Calculations on interstitial B in 4H-SiC (space group P63mc) (4H polytype, charge +3, no free-carrier scattering, 1e20 defects/cm³) with PBEsol (partly with r2SCAN force constants) + T-matrix and Boltzmann transport (remark: the same calculation in r2SCAN missed its lab check on dopants that give free carriers; the defect's scattering is probably a little low; from a small supercell, whose images affect the defect strongly) yield an average rate of phonon scattering by defects at 2 THz from bond-stiffness changes alone of 0.017 ns⁻¹, an average rate of phonon scattering by defects at 3 THz from bond-stiffness changes alone of 0.11 ns⁻¹, an average rate of phonon scattering by defects at 4 THz from bond-stiffness changes alone of 0.50 ns⁻¹, an average rate of phonon scattering by defects at 6 THz from bond-stiffness changes alone of 5.3 ns⁻¹, an average rate of phonon scattering by defects at 8 THz from bond-stiffness changes alone of 58 ns⁻¹ and an average rate of phonon scattering by defects at 12 THz from bond-stiffness changes alone of 140 ns⁻¹.

With r2SCAN + T-matrix and Boltzmann transport, we obtain for a substitutional Fe impurity at the Ga site in β-gallium oxide (1×10²⁰ cm⁻³ neutral defects on octahedrally coordinated Ga sites, 5 unpaired spins each) (remark: this method missed its lab check; leaves out scattering by the defect's spin or reorientation; the change in the bonds probably reaches beyond the atoms calculated) an average rate of phonon scattering by defects at 1.5 THz from bond-stiffness changes alone of 0.049 ns⁻¹, an average rate of phonon scattering by defects at 2 THz from bond-stiffness changes alone of 0.17 ns⁻¹, an average rate of phonon scattering by defects at 3 THz from bond-stiffness changes alone of 1.0 ns⁻¹, an average rate of phonon scattering by defects at 4 THz from bond-stiffness changes alone of 7.6 ns⁻¹ and an average rate of phonon scattering by defects at 6 THz from bond-stiffness changes alone of 5.5 ns⁻¹.

With r2SCAN + T-matrix and Boltzmann transport, we obtain for the Co interstitial in cubic diamond (carbon) (-1 charge state, 1 × 10²⁰ defects per cm³, excluding phonon scattering by free carriers) (remark: this method missed its lab check on dopants that give free carriers) an average rate of phonon scattering by defects at 4 THz from bond-stiffness changes alone of 3.2 ns⁻¹, an average rate of phonon scattering by defects at 6 THz from bond-stiffness changes alone of 25 ns⁻¹, an average rate of phonon scattering by defects at 8 THz from bond-stiffness changes alone of 150 ns⁻¹, an average rate of phonon scattering by defects at 12 THz from bond-stiffness changes alone of 280 ns⁻¹, an average rate of phonon scattering by defects at 16 THz from bond-stiffness changes alone of 240 ns⁻¹ and an average rate of phonon scattering by defects at 24 THz from bond-stiffness changes alone of 180 ns⁻¹.

Calculations on a substitutional Ga impurity at the Al site in wurtzite aluminum nitride (1 × 10²⁰ neutral defects per cubic centimeter) with PBEsol (partly with r2SCAN force constants) + T-matrix and Boltzmann transport (remark: the same calculation in r2SCAN missed its lab check) yield an average rate of phonon scattering by defects at 2 THz from bond-stiffness changes alone of 0.0064 ns⁻¹, an average rate of phonon scattering by defects at 3 THz from bond-stiffness changes alone of 0.033 ns⁻¹, an average rate of phonon scattering by defects at 4 THz from bond-stiffness changes alone of 0.11 ns⁻¹, an average rate of phonon scattering by defects at 6 THz from bond-stiffness changes alone of 1.2 ns⁻¹, an average rate of phonon scattering by defects at 8 THz from bond-stiffness changes alone of 5.9 ns⁻¹ and an average rate of phonon scattering by defects at 12 THz from bond-stiffness changes alone of 4.7 ns⁻¹.